Calculated properties

Sc₄S in #166 (pressure: 2 GPa) was studied in HSE06 hybrid DFT, where its volume equals 22.1 Å3/atom.